Computed values

HSE06 hybrid DFT run on theta-Al2O3 (#12), Al vacancy defect (VAl), charge -1, spin 1, on the Al site with 4 O at a mean 1.77 Å, about C2h symmetry, nucleus: Al with 6 O at 1.85 to 2.02 Å, 1.89 Å from the atom with the most spin, mean of 4 alike (remark: the isotropic part lacks core polarization) finished: ²⁷Al Fermi contact coupling A_iso = -12.3 MHz, ²⁷Al anisotropic hyperfine constant b (A∥ = a + 2b) = 0.63 MHz